Simulation summary

With rSCAN, we obtain for Mg3S2Te (P63mc) a calculated smallest direct gap of 2.004 eV. With GGA-PBEsol, we obtain for MgCd2F6 (P-31m) (cell parameters taken from MgZn2F6) an elastic constant C33 of 174.0 GPa, an elastic constant C44 of 58.32 GPa, a Poisson's ratio (Hill average) of 0.439, a longitudinal speed of sound in a polycrystal of 5.851 km/s, a transverse speed of sound in a polycrystal of 1.928 km/s and an elastic Debye temperature of 292.1 K. Calculations on Sc4CoCu2Ga (R-3m) ((10-10)-plane biaxial strain: +2.4%) with PBEsol+DMFT yield a largest lasting moment of a d shell in the paramagnet of 0.163 μB, a largest instantaneous moment of a d shell of 1.444 μB and a mass enhancement of the quasiparticles of 1.055. With r2SCAN+D3(BJ), we obtain for NbSn2S2Se4 (P3m1) ((0001)-plane biaxial strain: -1.2%) a volume of 23.4 Å³/atom. Calculations on Fe4CoMn3 (P4/mmm) with GGA-PBEsol (remark: doubtful) yield a net moment of 0.36 μB/atom. Calculations on KRuBi2O6 (R3) ((0001) plane strained biaxially by -3.6%, remaining dimensions unchanged) with GGA-PBEsol yield a net moment of 0.07 μB/atom. Calculations on Cu4Al3 (R3) with AM05 (remark: doubtful: it includes the strain energy of another functional's geometry) yield an energy of formation of -0.14 eV/atom. Calculations on SmRhP (I41md) with HSE yield a calculated band gap of 0.00 eV. Calculations on FeGa (Pm-3m) with rev-vdW-DF2 yield a net moment of 0.33 μB/atom. With MS1, we obtain for Ba2PdHg3Ga4 (P-4m2) (remark: doubtful: it includes the strain energy of another functional's geometry) an energy of formation of -0.54 eV/atom. With HSE, we obtain for InAl2Ga2Sb5 (P1) an energy of formation of -0.25 eV/atom. With HLE16, we obtain for HgMg7S6Se2 (P3m1) a hole mass (harmonic mean over directions) of 0.772 m_e. With MN15, we obtain for TlAsP2Se6 (P21) a calculated band gap of 3.22 eV. With EAM (force field), we obtain for FePd2Co2Pt4 (Cm) a shear modulus (Hill average) of 69.59 GPa, a Young's modulus (Hill average) of 191.2 GPa, a Poisson's ratio (Hill average) of 0.374, a longitudinal speed of sound in a polycrystal of 4.665 km/s, a transverse speed of sound in a polycrystal of 2.093 km/s and an elastic Debye temperature of 294.8 K. With GGA-PBEsol, we obtain for VSnO2 (R-3m) a volume of 13.3 Å³/atom. With GLLB-SC, we obtain for CdI2-type HfSe2 (under uniaxial strain of +1.5% in the [0001] direction) a mean electron mass of 0.51 m_e. With r²SCAN, we obtain for Zr3O (R-3c) (+2.25% [11-20] uniaxial strain, lateral dimensions fixed) a density of states within about 0.2 eV of the Fermi level of 0.397 states/eV per atom, an energy relative to the unstrained cell of 5.944 meV/atom and a uniaxial stress, positive in tension of 4.596 GPa. With r²SCAN, we obtain for RbFeO6I (P312) (at 20 GPa) a largest spin moment on one atom of 1.737 μB. With revPBE0, we obtain for SrNbNO2 (P4mm) a volume of 14.4 Å³/atom. Calculations on Fe3MnCo2Ni6 (Pm) with PET-OMat-S (machine-learned potential) yield a volume of 11.2 Å³/atom. With revTPSS, we obtain for MgAuP (P63/mmc) (remark: doubtful: it includes the strain energy of another functional's geometry) an energy of formation of -0.25 eV/atom. With GGA-PBEsol, we obtain for RbLiZnTe2 (I-4m2) (remark: without LO-TO splitting) a top optical phonon of 342 cm-1. Calculations on C2H8MnN2O4Te2 (P21/c) (at 8 GPa) with HSE (remark: doubtful) yield a hole mass (harmonic mean over directions) of 0.730 m_e. With DD-r2SCANH, we obtain for Cs6TeSO8F2 (F-43m) (+3% biaxial strain in the (111) plane) a calculated smallest direct gap of 6.747 eV.